DFT results

- D022 vanadium trialuminide [I4/mmm], (001) biaxial strain, ε = +1%: DFT-PBE Fermi-surface average of vF 2.130 10⁵ m/s